Relaxed structures from a DFT study of interstitial Co in GaAl7N8 (Cm)

They can include metastable forms and reference structures, such as a clean host or a free molecule. Learned potentials proposed many of the starting structures, and made any amorphous part.

A periodic cell (Al28CoGa4N32, charge +2, atomic moments summing to 1 μB), relaxed in r2SCAN with forces of up to 0.11 eV/Å left:
65
Lattice="-5.0094 -6.2314 -5.3961 5.0094 -6.2314 5.3961 -5.0098 -6.2314 5.3975" pbc="T T T"
Al -4.976 -7.775 -2.644
Al -2.356 -3.258 -1.887
N -4.382 -9.346 -1.816
Al -2.494 -9.307 -1.794
N -4.415 -6.197 -1.776
Al -2.518 -6.249 -1.793
Al -5.065 -12.409 0.034
N -6.981 -9.353 0.045
N -1.914 -9.356 0.001
Ga -5.03 -9.337 0.016
Al -0.012 -9.342 0
N -1.963 -6.227 -0.001
Ga -0.016 -6.222 -0.006
N -1.94 -3.082 0.001
Al 0.004 -3.102 0.012
Al -7.542 -10.927 0.89
N -4.404 -10.924 0.927
Al -2.532 -10.894 0.908
N 0.575 -10.876 0.931
N -4.418 -7.752 0.933
Al -2.526 -7.791 0.896
N 0.594 -7.814 0.911
Al -2.515 -4.68 0.913
N 0.586 -4.632 0.929
N 0.577 -1.579 0.946
Al -0.065 -7.763 2.638
N -6.914 -14.005 2.694
Al -5.018 -14.008 2.726
N -6.879 -10.991 2.656
Al -4.982 -10.929 2.697
N -1.9 -10.889 2.708
Al -0.002 -10.888 2.718
Al -5.011 -7.775 2.706
N -1.934 -7.784 2.695
N -1.912 -4.659 2.713
Al -0.017 -4.643 2.706
N -1.855 -14.016 2.834
Al 2.582 -6.057 3.464
N -4.41 -15.559 3.606
N -4.37 -12.462 3.566
N -4.463 -9.345 3.599
Al -2.549 -9.333 3.58
N 0.676 -9.266 3.6
N -4.426 -6.214 3.568
Al -2.52 -6.224 3.591
N 0.61 -6.23 3.598
Al -2.515 -15.587 3.653
Al -2.485 -12.435 3.651
Co 1.709 -7.766 4.514
Al -0.006 -12.457 5.42
N -1.913 -12.443 5.442
N -1.994 -9.324 5.377
N 2.957 -6.303 5.361
N -1.932 -6.236 5.386
Ga 4.993 -6.244 5.4
Ga -0.078 -9.393 5.454
Al -2.532 -14.011 6.301
Al -2.533 -10.876 6.28
N 0.615 -10.933 6.327
Al -2.531 -7.774 6.306
N 0.628 -7.754 6.323
Al 2.586 -7.816 6.528
N -1.862 -10.8 8.043
N -1.934 -14.004 8.13
Al 0.031 -10.868 8.099

A periodic cell (Al28CoGa4N32, charge -1), relaxed in r2SCAN with forces of up to 0.23 eV/Å left:
65
Lattice="-5.0094 -6.2314 -5.3961 5.0094 -6.2314 5.3961 -5.0098 -6.2314 5.3975" pbc="T T T"
Al -5.046 -7.737 -2.718
N -4.448 -9.298 -1.867
Al -2.574 -9.249 -1.855
N -4.443 -6.205 -1.787
Al -2.543 -6.196 -1.79
Co -1.619 -10.935 -0.876
N -6.905 -12.432 0.003
Al -4.998 -12.448 0
N -6.965 -9.328 -0.006
Ga -5.02 -9.312 -0.009
N -1.971 -9.213 0.044
N -1.984 -6.188 0.006
Ga -0.035 -6.225 -0.003
N -1.929 -3.113 0.012
Al -0.026 -3.074 -0.001
Al -7.482 -10.882 0.923
N -4.473 -10.904 0.949
N 0.594 -7.818 0.903
N -4.436 -7.723 0.919
Al -2.544 -7.734 0.92
Al -2.535 -4.648 0.92
N 0.575 -4.617 0.891
N 0.583 -1.533 0.902
Al -2.6 -10.883 1.006
N 0.681 -10.838 0.986
N -6.936 -13.954 2.684
Al -5.031 -13.991 2.703
N -1.915 -14 2.71
N -6.923 -10.885 2.733
Al -5.048 -10.878 2.728
N -1.916 -10.873 2.742
Al -0.007 -10.875 2.71
Al -5.024 -7.76 2.698
N -1.912 -7.772 2.7
Al -0.035 -7.797 2.674
N -1.899 -4.641 2.696
Al -0.007 -4.645 2.678
Al 2.398 -6.302 3.536
N -4.319 -6.247 3.515
Al -2.502 -15.554 3.593
N -4.369 -15.507 3.565
N -4.409 -12.433 3.557
Al -2.515 -12.45 3.594
N -4.444 -9.32 3.596
Al -2.542 -9.305 3.588
N 0.601 -9.32 3.576
Al 2.493 -9.334 3.61
Al -2.46 -6.207 3.593
N 0.519 -6.231 3.563
Ga -5.031 -18.606 5.357
Al -5.03 -15.611 5.367
N -1.932 -12.452 5.382
Al -0.029 -12.429 5.409
N -1.995 -9.303 5.374
Ga -0.047 -9.336 5.408
N 2.907 -6.321 5.459
Al -2.526 -14.011 6.282
Al -2.545 -10.88 6.25
N 0.585 -10.912 6.335
N 0.563 -7.754 6.324
Al 2.453 -7.82 6.33
Al -2.529 -7.741 6.283
N -1.965 -10.867 7.966
N -1.919 -14.036 8.074
Al -0.025 -10.882 8.15

A periodic cell (Al28CoGa4N32, atomic moments summing to 1 μB), relaxed in r2SCAN with forces of up to 0.14 eV/Å left:
65
Lattice="-5.0094 -6.2314 -5.3961 5.0094 -6.2314 5.3961 -5.0098 -6.2314 5.3975" pbc="T T T"
Al -5.039 -7.77 -2.704
N -4.373 -9.306 -1.87
Al -2.492 -9.32 -1.814
N -4.456 -6.211 -1.805
Al -2.554 -6.218 -1.807
Co -6.523 -10.748 -0.843
N -1.976 -12.431 -0.008
Ga -0.034 -12.443 -0.009
Ga -4.949 -9.291 0.012
N -1.93 -9.32 -0.004
Al -0.026 -9.307 -0.004
N -1.988 -6.21 -0.024
Ga -0.042 -6.199 -0.009
N -1.929 -3.082 -0.007
Al -0.026 -3.095 -0.003
N -7.029 -9.198 0.064
Al -2.503 -10.877 0.912
N 0.52 -10.845 0.939
Al -2.51 -7.762 0.893
N 0.57 -7.782 0.914
N -4.399 -7.709 0.928
Al -2.54 -4.647 0.864
N 0.592 -4.618 0.907
N 0.572 -1.566 0.911
Al -7.647 -10.888 1.008
N -4.379 -10.919 0.951
N -1.934 -4.672 2.607
N -6.945 -13.984 2.688
Al -5.064 -13.962 2.673
N -1.934 -13.969 2.678
N -6.943 -10.887 2.728
Al -5.034 -10.883 2.701
N -1.932 -10.874 2.714
Al -0.053 -10.88 2.725
Al -5.043 -7.772 2.693
N -1.923 -7.789 2.687
Al -0.021 -7.778 2.692
Al 0.013 -4.674 2.696
Al -2.656 -15.461 3.52
Al -2.573 -6.27 3.549
N -4.442 -6.209 3.543
N -4.511 -15.531 3.569
N -4.418 -12.438 3.558
Al -2.526 -12.425 3.599
N -4.448 -9.321 3.593
Al -2.546 -9.327 3.592
N 0.6 -9.329 3.55
Al 2.492 -9.312 3.596
N 0.629 -6.256 3.557
Al 2.5 -6.208 3.587
N -1.931 -12.415 5.398
Al -0.028 -12.431 5.393
N -1.987 -9.328 5.389
Ga -0.037 -9.309 5.383
N -1.946 -6.28 5.409
Al 0.014 -6.202 5.362
Al -2.55 -13.932 6.332
Al -2.532 -10.874 6.297
N 0.578 -10.902 6.3
Al -2.546 -7.784 6.299
Al 2.481 -7.756 6.28
N 0.593 -7.73 6.306
N -1.914 -13.99 8.106
N -1.923 -10.884 8.086
Al -0.034 -10.881 8.074

A periodic cell (Al28CoGa4N32, atomic moments summing to 1 μB), relaxed in r2SCAN with forces of up to 0.14 eV/Å left:
65
Lattice="-5.0094 -6.2314 -5.3961 5.0094 -6.2314 5.3961 -5.0098 -6.2314 5.3975" pbc="T T T"
Al -4.935 -7.763 -2.663
N -4.357 -9.366 -1.818
Al -2.474 -9.364 -1.792
N -4.388 -6.211 -1.785
Al -2.498 -6.239 -1.812
Al -2.5 -3.138 -1.85
N -1.911 -3.166 -0.108
N -6.981 -9.369 0.024
Ga -5.022 -9.365 -0.007
N -1.913 -9.365 0.014
Al -0.025 -9.367 0.024
Al -5.019 -6.258 -0.003
N -1.957 -6.275 -0.013
Ga -0.006 -6.258 -0.007
Ga -0.019 -0.027 -0.007
N -4.41 -10.954 0.916
Al -7.533 -10.937 0.903
Al -2.521 -10.91 0.904
N 0.595 -10.898 0.917
N -4.406 -7.776 0.919
Al -2.515 -7.818 0.905
N 0.606 -7.844 0.917
Al -2.568 -4.752 0.861
N 0.669 -4.705 0.888
N 0.629 -1.594 0.908
Co -1.494 -3.019 1.828
N -6.92 -14.032 2.699
Al -5.026 -14.025 2.699
N -6.911 -10.933 2.675
Al -5.018 -10.92 2.691
N -1.904 -10.903 2.695
Al -0.007 -10.915 2.697
Al -5.021 -7.809 2.696
N -1.906 -7.821 2.695
Al -0.009 -7.801 2.693
N -1.919 -4.765 2.715
Al 0.031 -4.694 2.67
N -1.875 -13.916 2.791
N 0.615 -9.357 3.54
N -4.48 -15.593 3.613
N -4.402 -12.473 3.552
Al -2.509 -12.428 3.624
N -4.41 -9.364 3.577
Al -2.515 -9.362 3.586
N -4.403 -6.255 3.553
Al -2.511 -6.276 3.594
N 0.593 -6.248 3.586
Al 2.491 -6.242 3.569
Al -2.617 -15.6 3.68
N -1.899 -12.474 5.409
Al -4.967 -9.393 5.381
N -1.96 -9.361 5.386
Ga -0.015 -9.367 5.372
N -1.923 -6.246 5.388
Al -0.032 -6.221 5.371
N 3.036 -6.22 5.369
Al 2.383 -7.729 6.22
Al -2.513 -14.025 6.297
N 0.574 -10.958 6.31
Al -2.474 -10.924 6.301
Al -2.493 -7.803 6.295
N 0.537 -7.753 6.297
N -1.907 -14.028 8.081
N -1.9 -10.919 8.098
Al -0.011 -10.932 8.097

A periodic cell (Al28CoGa4N32, charge +2, atomic moments summing to 1 μB), relaxed in r2SCAN with forces of up to 0.11 eV/Å left:
65
Lattice="-5.0094 -6.2314 -5.3961 5.0094 -6.2314 5.3961 -5.0098 -6.2314 5.3975" pbc="T T T"
Al -4.906 -7.989 -2.672
N -4.512 -6.242 -1.919
Al -2.534 -6.242 -1.854
N -4.358 -9.458 -1.814
Al -2.47 -9.387 -1.813
Al -2.461 -3.103 -1.817
N -2.002 -6.247 -0.052
N -1.918 -12.48 0.045
N -7.015 -9.368 -0.027
Ga -5.057 -9.389 -0.011
N -1.913 -9.356 -0.022
Al -0.024 -9.364 -0.026
Ga -0.042 -6.259 -0.021
N -1.906 -3.136 -0.022
N -4.42 -7.786 0.845
N -4.433 -10.959 0.914
N 0.528 -10.952 0.927
Al -7.536 -10.938 0.884
Al -2.569 -10.851 0.877
Al -2.523 -7.802 0.863
N 0.591 -7.849 0.902
Al -2.52 -4.69 0.86
N 0.598 -4.676 0.897
N 0.601 -1.621 0.884
Co -0.806 -12.457 1.773
Al -5.016 -7.82 2.616
N -6.953 -14.039 2.677
Al -5.046 -14.028 2.692
N -1.864 -13.992 2.653
N -6.952 -10.915 2.673
Al -5.043 -10.925 2.686
N -1.906 -10.888 2.696
N -1.899 -7.807 2.659
Al -0.004 -7.768 2.677
N -1.897 -4.663 2.656
Al -0.001 -4.721 2.671
Al 0.051 -10.716 2.781
N -4.34 -6.246 3.401
N -4.425 -12.478 3.542
Al -2.451 -6.237 3.527
N -4.428 -15.594 3.564
Al -2.529 -15.597 3.564
Al -2.561 -12.451 3.636
N -4.442 -9.356 3.559
Al -2.544 -9.331 3.577
N 0.663 -9.254 3.593
N 0.598 -6.243 3.597
Al 2.501 -6.242 3.573
Ga -4.881 -6.304 5.146
N -1.93 -12.482 5.388
Al -0.042 -12.483 5.361
Al -5.02 -9.393 5.364
N -1.98 -9.367 5.37
Ga -0.038 -9.342 5.396
N -1.943 -6.248 5.36
Al -0.025 -6.245 5.381
N 0.595 -10.948 6.245
Al -2.53 -14.031 6.288
Al -2.522 -10.929 6.287
Al 2.437 -7.865 6.251
Al -2.502 -7.812 6.27
N 0.575 -7.765 6.315
Al -0.002 -10.904 8.019
N -1.894 -14.015 8.078
N -1.891 -10.932 8.081

A periodic cell (Al28CoGa4N32, charge +3), relaxed in HSE06:
65
Lattice="-5.0094 -6.2314 -5.3961 5.0094 -6.2314 5.3961 -5.0098 -6.2314 5.3975" pbc="T T T"
Al -5.075 -7.765 -2.654
N -4.32 -9.372 -1.907
N -4.424 -6.258 -1.786
Al -2.545 -6.249 -1.791
Al -2.519 -3.141 -1.798
Al -2.387 -9.372 -1.53
N -6.876 -12.369 -0.05
Al -0.075 -3.141 -0.053
Al -4.974 -12.451 0.002
Ga -0.019 -12.454 0.004
N -6.952 -9.372 -0.017
Ga -5.015 -9.373 0.045
Al -4.975 -6.293 0.002
N -1.954 -6.26 0.018
Ga -0.019 -6.29 0.004
N -1.944 -3.141 0.005
Al 0.044 -9.372 0.071
N -1.851 -9.372 0.168
Al -7.512 -10.894 0.923
N -4.381 -10.945 0.931
N -4.381 -7.8 0.931
Al -2.543 -4.691 0.901
Al -2.496 -10.945 0.992
N 0.617 -10.922 0.962
Al -2.496 -7.8 0.992
N 0.617 -7.822 0.962
N 0.682 -4.587 0.978
N 0.681 -1.695 0.977
N -6.999 -14.128 2.671
Al -5.018 -14.065 2.712
N -1.931 -14.064 2.683
N -6.924 -10.945 2.71
Al -5.028 -10.933 2.707
Al -0.017 -10.926 2.742
Al -5.029 -7.811 2.707
Al -0.017 -7.819 2.743
N -1.932 -4.68 2.683
Al -0.066 -4.748 2.742
N -1.919 -10.935 2.781
N -1.919 -7.81 2.781
N -4.463 -15.604 3.634
Al -2.543 -15.604 3.594
N -4.43 -12.499 3.578
Al -2.523 -12.525 3.579
N -4.451 -9.372 3.6
Al -2.566 -9.372 3.623
N 0.585 -9.373 3.599
N 0.586 -6.255 3.609
Al 2.465 -6.265 3.606
N -4.43 -6.245 3.578
Al -2.523 -6.22 3.579
N -1.866 -12.607 5.346
Ga -0.008 -9.372 5.426
N 3.055 -6.253 5.414
N -2.047 -9.372 5.517
Al -2.397 -11.142 6.193
Al -2.398 -7.603 6.193
Al -2.503 -14.082 6.319
N 0.559 -10.972 6.329
N 0.559 -7.772 6.329
Al 2.467 -7.822 6.297
Co -3.223 -9.372 7.215
N -1.915 -14.031 8.106
Al -0.01 -10.912 8.108
N -1.991 -10.848 8.068

A periodic cell (Al28CoGa4N32, charge +2, net moment 1 μB), relaxed in HSE06:
65
Lattice="-5.0094 -6.2314 -5.3961 5.0094 -6.2314 5.3961 -5.0098 -6.2314 5.3975" pbc="T T T"
Al -5.069 -7.76 -2.672
N -4.336 -9.372 -1.899
N -4.422 -6.254 -1.788
Al -2.532 -6.248 -1.784
Al -2.519 -3.141 -1.791
Al -2.364 -9.373 -1.577
Al -4.974 -12.457 0.004
N -1.968 -12.481 0.023
Ga -0.025 -12.464 0.006
N -6.875 -12.38 -0.039
N -6.951 -9.372 -0.015
Ga -5.009 -9.372 0.019
Al -4.974 -6.288 0.004
N -1.968 -6.264 0.023
Ga -0.025 -6.28 0.006
N -1.94 -3.141 0.01
Al -0.062 -3.141 -0.041
N -1.858 -9.372 0.145
Al 0.041 -9.372 0.063
Al -7.513 -10.894 0.923
N -4.386 -10.943 0.931
N -4.386 -7.801 0.931
Al -2.536 -4.693 0.904
N 0.629 -4.663 0.934
N 0.628 -1.618 0.934
Al -2.5 -10.94 0.98
N 0.617 -10.912 0.956
Al -2.5 -7.805 0.98
N 0.617 -7.833 0.956
N -6.951 -14.07 2.704
N -1.931 -14.06 2.691
Al -5.016 -14.048 2.717
N -6.924 -10.935 2.714
Al -5.025 -10.931 2.709
Al -0.013 -10.923 2.736
Al -5.025 -7.814 2.709
Al -0.013 -7.821 2.736
Al -0.06 -4.753 2.724
N -1.931 -4.684 2.691
N -1.915 -10.931 2.772
N -1.915 -7.814 2.772
N -4.457 -15.604 3.629
Al -2.541 -15.604 3.595
N -4.415 -12.492 3.576
Al -2.518 -12.516 3.587
N -4.445 -9.372 3.601
Al -2.558 -9.372 3.632
N 0.584 -9.372 3.604
N -4.415 -6.253 3.576
N 0.588 -6.259 3.608
Al 2.478 -6.266 3.612
Al -2.518 -6.229 3.587
N -1.866 -12.596 5.357
Ga -0.026 -9.372 5.434
N -2.055 -9.372 5.514
Al -2.423 -11.142 6.231
Al -2.423 -7.603 6.231
Al -2.503 -14.082 6.32
N 0.568 -10.97 6.329
N 0.568 -7.775 6.329
Al 2.473 -7.82 6.3
Co -3.267 -9.372 7.203
N -1.914 -14.041 8.11
N -1.941 -10.907 8.101
Al -0.007 -10.928 8.113

A periodic cell (Al28CoGa4N32, charge +1, net moment 2 μB), relaxed in HSE06 with forces of up to 0.13 eV/Å left:
65
Lattice="-5.0094 -6.2314 -5.3961 5.0094 -6.2314 5.3961 -5.0098 -6.2314 5.3975" pbc="T T T"
Al -4.977 -7.782 -2.656
Al -2.4 -3.241 -1.875
N -4.382 -9.345 -1.818
Al -2.491 -9.314 -1.789
N -4.416 -6.217 -1.782
Al -2.518 -6.244 -1.792
Ga -0.011 -12.458 0.004
Al -5.059 -12.41 0.034
N -6.974 -9.346 0.034
Ga -5.025 -9.335 0.012
N -1.91 -9.34 0.009
Al -0.005 -9.342 0.007
N -1.964 -6.221 0.005
Ga -0.017 -6.218 0.002
N -1.929 -3.094 0.006
Al -0.004 -3.102 0.009
Al -7.534 -10.917 0.897
N -4.399 -10.917 0.925
Al -2.513 -10.889 0.911
N 0.594 -10.874 0.926
N -4.413 -7.752 0.93
Al -2.522 -7.784 0.901
N 0.598 -7.808 0.912
Al -2.509 -4.663 0.912
N 0.593 -4.628 0.927
N 0.588 -1.578 0.938
N -6.917 -14.007 2.704
Al -5.017 -14.011 2.728
N -6.874 -10.978 2.666
Al -4.978 -10.922 2.702
N -1.917 -10.898 2.711
Al -0.016 -10.91 2.704
Al -5.016 -7.778 2.706
N -1.929 -7.784 2.698
Al -0.054 -7.784 2.65
N -1.916 -4.654 2.711
Al -0.016 -4.647 2.704
N -1.861 -14.016 2.806
N 0.622 -9.365 3.54
Al 2.582 -6.084 3.52
N -4.412 -15.563 3.612
Al -2.516 -15.58 3.638
N -4.379 -12.462 3.577
Al -2.49 -12.443 3.642
N -4.447 -9.343 3.601
Al -2.536 -9.338 3.586
N -4.412 -6.219 3.565
Al -2.509 -6.223 3.591
N 0.588 -6.195 3.582
Co 1.564 -7.783 4.508
Al -0.004 -12.458 5.413
N -1.911 -12.443 5.434
Ga -0.066 -9.393 5.43
N -1.984 -9.328 5.386
N -1.929 -6.231 5.392
N 3.027 -6.234 5.397
Al -2.521 -14.007 6.31
Al -2.527 -10.882 6.293
N 0.614 -10.933 6.323
Al -2.521 -7.775 6.31
N 0.612 -7.747 6.36
Al 2.593 -7.779 6.475
N -1.926 -14.007 8.118
Al 0.031 -10.875 8.1
N -1.864 -10.821 8.061

A periodic cell (Al28CoGa4N32, net moment 1 μB), relaxed in HSE06:
65
Lattice="-5.0094 -6.2314 -5.3961 5.0094 -6.2314 5.3961 -5.0098 -6.2314 5.3975" pbc="T T T"
Al -4.976 -7.786 -2.674
N -4.372 -9.346 -1.828
Al -2.479 -9.345 -1.792
N -4.406 -6.222 -1.796
Al -2.506 -6.214 -1.798
Al -2.437 -3.103 -1.833
N -6.948 -12.438 0.02
N -1.911 -12.433 0.007
N -6.965 -9.341 0.006
Ga -5.017 -9.321 -0.004
N -1.895 -9.334 0.007
Al -5.006 -6.241 -0.002
N -1.961 -6.214 0.005
Ga -0.016 -6.204 0.006
N -1.879 -3.109 0.017
Al -5.08 -12.361 0.069
Al -7.529 -10.882 0.924
N -4.39 -10.878 0.933
Al -2.494 -10.888 0.904
N 0.611 -10.875 0.908
Al -2.509 -7.781 0.888
N 0.615 -7.8 0.885
N -4.387 -7.75 0.905
Al -2.496 -4.651 0.908
N 0.594 -4.632 0.936
N 0.615 -1.577 0.933
Al -0.047 -7.793 2.616
N -6.91 -14.008 2.72
N -6.879 -10.912 2.699
Al -4.988 -10.894 2.715
N -1.903 -10.897 2.703
Al 0 -10.917 2.678
Al -4.977 -7.775 2.686
N -1.924 -7.787 2.687
N -1.905 -4.656 2.708
Al -0.006 -4.655 2.708
Al -5.006 -13.995 2.762
N -1.853 -14.015 2.758
N 0.657 -9.383 3.421
N -4.412 -15.576 3.611
Al -2.51 -15.569 3.605
Al -2.486 -12.45 3.611
N -4.379 -12.434 3.599
N -4.416 -9.331 3.601
Al -2.523 -9.343 3.582
N -4.369 -6.227 3.557
Al -2.482 -6.22 3.596
N 0.586 -6.198 3.563
Al 2.529 -6.236 3.586
Co 0.991 -7.878 4.665
Al -5.001 -15.578 5.401
N -1.9 -12.447 5.407
Ga -0.156 -9.492 5.443
N -2.038 -9.365 5.412
Al -4.989 -9.335 5.405
Ga -4.986 -6.224 5.387
Al -2.497 -14.007 6.295
N 0.612 -10.963 6.335
Al -2.542 -10.93 6.331
Al -2.504 -7.772 6.323
Al 2.596 -7.755 6.374
N 0.681 -7.638 6.484
N -1.845 -14.001 8.056
N -1.886 -10.9 8.103
Al 0.01 -10.904 8.118

A periodic cell (Al28CoGa4N32, charge -2, net moment 1 μB), relaxed in HSE06:
65
Lattice="-5.0094 -6.2314 -5.3961 5.0094 -6.2314 5.3961 -5.0098 -6.2314 5.3975" pbc="T T T"
Al -5.007 -7.817 -2.726
N -4.449 -6.243 -1.855
Al -2.576 -6.244 -1.871
Al -2.501 -9.36 -1.796
Al -2.488 -3.132 -1.8
N -4.393 -9.283 -1.724
N -2.129 -6.263 -0.073
N -6.918 -12.476 0.02
Al -5.01 -12.469 0.048
N -1.913 -9.36 0.005
Al -0.005 -9.352 0.017
N -6.971 -9.331 0.005
Al -4.94 -6.244 -0.015
Al -0.008 -3.176 -0.005
N -1.932 -3.113 0.009
Ga -5.035 -9.308 0.062
Al -7.54 -10.897 0.88
N -4.417 -10.91 0.924
Al -2.525 -10.906 0.898
N 0.594 -10.909 0.892
Al -2.475 -7.801 0.911
Al -2.486 -4.688 0.903
N 0.59 -1.574 0.884
N -4.378 -7.75 0.961
N 0.641 -8.054 1.074
N 0.746 -4.294 1.224
Co 0.732 -6.198 1.46
Al -5.022 -14.068 2.652
N -1.886 -14.052 2.678
N -6.928 -14.039 2.678
N -6.945 -10.914 2.66
Al -5.027 -10.89 2.711
N -1.893 -10.9 2.681
Al -0.002 -10.909 2.671
Al -4.98 -7.779 2.723
N -1.919 -7.813 2.732
N -1.936 -4.658 2.737
Al -0.035 -7.871 2.778
Al -0.046 -4.586 2.84
N -4.316 -12.52 3.305
N -4.417 -15.575 3.605
Al -2.529 -15.557 3.612
Al -2.458 -12.482 3.574
Al -2.514 -9.372 3.605
N 0.627 -9.409 3.609
N -4.386 -9.325 3.581
N -4.363 -6.232 3.58
Al -2.477 -6.243 3.613
Al 2.487 -6.239 3.554
N 0.587 -6.237 3.678
Ga -5.194 -12.133 4.987
N -1.811 -12.473 5.346
N -1.934 -9.378 5.391
Ga -0.006 -9.398 5.41
N 3.029 -6.237 5.392
Ga 4.976 -6.245 5.387
Al -2.53 -13.974 6.336
N 0.629 -10.951 6.348
Al -2.534 -7.829 6.28
N 0.599 -7.806 6.289
Al 2.491 -7.799 6.292
Al -2.482 -10.952 6.358
N -1.848 -14.044 8.136
Al 0.039 -10.915 8.125
N -1.822 -10.902 8.157

A periodic cell (Al28CoGa4N32, charge +2, net moment 3 μB), relaxed in HSE06:
65
Lattice="-5.0094 -6.2314 -5.3961 5.0094 -6.2314 5.3961 -5.0098 -6.2314 5.3975" pbc="T T T"
Al -5.089 -7.747 -2.644
N -4.379 -9.372 -1.832
N -4.418 -6.249 -1.784
Al -2.526 -6.249 -1.788
Al -2.517 -3.141 -1.804
Al -2.352 -9.372 -1.585
Al -0.083 -3.141 -0.069
Al -4.971 -12.458 0.008
N -1.966 -12.484 0.019
Ga -0.023 -12.467 0.009
N -6.875 -12.391 -0.036
N -6.966 -9.372 -0.002
Ga -5.022 -9.373 0.038
Al -4.971 -6.287 0.008
N -1.966 -6.261 0.019
Ga -0.023 -6.278 0.009
N -1.949 -3.141 0.004
N -1.858 -9.372 0.14
Al 0.043 -9.372 0.066
Al -7.514 -10.903 0.926
N -4.386 -10.949 0.938
N -4.386 -7.796 0.938
Al -2.538 -4.696 0.905
N 0.621 -4.656 0.939
N 0.621 -1.626 0.938
Al -2.5 -10.941 0.973
N 0.617 -10.916 0.954
Al -2.501 -7.803 0.973
N 0.617 -7.829 0.954
Co 1.614 -3.141 1.82
N -6.945 -14.072 2.703
N -1.942 -14.058 2.697
Al -5.01 -14.048 2.72
N -6.918 -10.938 2.713
Al -5.021 -10.934 2.709
Al -0.01 -10.924 2.731
Al -5.021 -7.81 2.709
Al -0.01 -7.821 2.731
N -1.942 -4.686 2.697
N -1.911 -10.936 2.758
N -1.911 -7.808 2.758
Al -0.08 -4.766 2.752
N -4.458 -15.604 3.632
Al -2.544 -15.604 3.606
N -4.414 -12.49 3.581
Al -2.522 -12.508 3.591
N -4.436 -9.372 3.594
Al -2.539 -9.372 3.614
N 0.599 -9.372 3.583
N -4.414 -6.254 3.581
N 0.591 -6.264 3.612
Al 2.484 -6.264 3.608
Al -2.522 -6.237 3.591
N -1.866 -12.585 5.36
Ga -0.006 -9.372 5.41
N -1.998 -9.372 5.456
Al -2.375 -11.1 6.221
Al -2.375 -7.644 6.221
Al -2.505 -14.073 6.322
N 0.57 -10.968 6.33
N 0.57 -7.777 6.33
Al 2.471 -7.818 6.301
N -1.909 -14.038 8.11
N -1.936 -10.904 8.1
Al 0 -10.928 8.116

A periodic cell (Al28CoGa4N32, charge +3), relaxed in DD-RSH-CAM:
65
Lattice="-5.0094 -6.2314 -5.3961 5.0094 -6.2314 5.3961 -5.0098 -6.2314 5.3975" pbc="T T T"
Al -5.076 -7.762 -2.653
N -4.312 -9.372 -1.915
N -4.425 -6.257 -1.786
Al -2.546 -6.25 -1.791
Al -2.52 -3.141 -1.799
Al -2.38 -9.372 -1.527
N -6.875 -12.369 -0.05
Al -0.076 -3.141 -0.055
Al -4.973 -12.45 0.003
Ga -0.017 -12.459 0.007
N -6.955 -9.372 -0.017
Ga -5.014 -9.373 0.04
Al -4.973 -6.294 0.003
N -1.957 -6.261 0.018
Ga -0.017 -6.285 0.007
N -1.944 -3.141 0.005
Al 0.045 -9.372 0.074
N -1.852 -9.372 0.169
Al -7.513 -10.893 0.922
N -4.381 -10.946 0.931
N -4.381 -7.798 0.931
Al -2.544 -4.692 0.901
Al -2.497 -10.945 0.993
N 0.618 -10.921 0.963
Al -2.498 -7.8 0.993
N 0.618 -7.824 0.963
N 0.688 -4.581 0.982
N 0.688 -1.701 0.981
N -7.003 -14.133 2.668
Al -5.019 -14.064 2.712
N -1.931 -14.064 2.684
N -6.924 -10.946 2.71
Al -5.029 -10.934 2.706
Al -0.017 -10.924 2.741
Al -5.029 -7.81 2.705
Al -0.017 -7.821 2.742
Al -0.068 -4.751 2.744
N -1.931 -4.681 2.684
N -1.92 -10.935 2.781
N -1.92 -7.809 2.781
N -4.465 -15.604 3.634
Al -2.545 -15.604 3.595
N -4.429 -12.499 3.576
Al -2.524 -12.525 3.578
N -4.453 -9.372 3.599
Al -2.567 -9.372 3.624
N 0.585 -9.373 3.597
N 0.584 -6.256 3.609
Al 2.463 -6.264 3.606
N -4.429 -6.246 3.576
Al -2.524 -6.22 3.579
N -1.866 -12.607 5.346
Ga -0.008 -9.372 5.427
N 3.053 -6.253 5.414
N -2.051 -9.372 5.523
Al -2.392 -11.145 6.19
Al -2.393 -7.6 6.19
Al -2.504 -14.083 6.318
N 0.559 -10.974 6.33
N 0.559 -7.77 6.33
Al 2.465 -7.821 6.297
Co -3.225 -9.372 7.215
N -1.915 -14.03 8.106
Al -0.011 -10.912 8.108
N -1.995 -10.843 8.064

A periodic cell (Al28CoGa4N32, charge +2, net moment 1 μB), relaxed in DD-RSH-CAM:
65
Lattice="-5.0094 -6.2314 -5.3961 5.0094 -6.2314 5.3961 -5.0098 -6.2314 5.3975" pbc="T T T"
Al -5.074 -7.757 -2.663
N -4.343 -9.372 -1.879
N -4.422 -6.252 -1.787
Al -2.532 -6.248 -1.785
Al -2.52 -3.141 -1.795
Al -2.361 -9.373 -1.567
Al -0.07 -3.141 -0.051
Al -4.972 -12.456 0.006
N -1.97 -12.481 0.022
Ga -0.025 -12.467 0.008
N -6.875 -12.38 -0.04
N -6.959 -9.372 -0.01
Ga -5.013 -9.372 0.022
Al -4.972 -6.288 0.006
N -1.97 -6.264 0.022
Ga -0.025 -6.278 0.008
N -1.943 -3.141 0.007
N -1.858 -9.372 0.148
Al 0.043 -9.372 0.067
Al -7.514 -10.894 0.923
N -4.386 -10.946 0.934
N -4.386 -7.799 0.934
Al -2.538 -4.694 0.905
N 0.631 -4.659 0.937
N 0.631 -1.622 0.937
Al -2.502 -10.941 0.981
N 0.617 -10.912 0.956
Al -2.501 -7.804 0.981
N 0.617 -7.833 0.956
N -6.952 -14.073 2.703
N -1.933 -14.061 2.692
Al -5.017 -14.048 2.717
N -6.922 -10.936 2.713
Al -5.024 -10.933 2.708
Al -0.012 -10.923 2.734
Al -5.024 -7.811 2.708
Al -0.012 -7.822 2.734
Al -0.064 -4.756 2.733
N -1.933 -4.684 2.692
N -1.915 -10.934 2.769
N -1.914 -7.81 2.769
N -4.459 -15.604 3.631
Al -2.543 -15.604 3.599
N -4.414 -12.492 3.576
Al -2.519 -12.516 3.586
N -4.444 -9.372 3.598
Al -2.553 -9.372 3.627
N 0.588 -9.372 3.595
N -4.414 -6.253 3.576
N 0.587 -6.261 3.609
Al 2.478 -6.265 3.611
Al -2.519 -6.228 3.586
N -1.866 -12.596 5.357
Ga -0.021 -9.372 5.427
N -2.041 -9.372 5.498
Al -2.411 -11.138 6.221
Al -2.411 -7.607 6.221
Al -2.504 -14.082 6.32
N 0.569 -10.971 6.331
N 0.569 -7.774 6.331
Al 2.471 -7.819 6.301
Co -3.282 -9.372 7.207
N -1.913 -14.04 8.109
N -1.943 -10.904 8.099
Al -0.007 -10.928 8.113
